1. interstitial C at the 52.2° Σ75 asymmetric GB in bcc Mo with (3 -4 0)/(2 -11 10) planes, site ranked 133 of 140 from the most stable by a learned potential, 0.67 solute atoms per nm²: DFT-r2SCAN (remark: not checked against measurements) segregation energy relative to the most stable bulk Mo site (negative = bound) 0.01 eV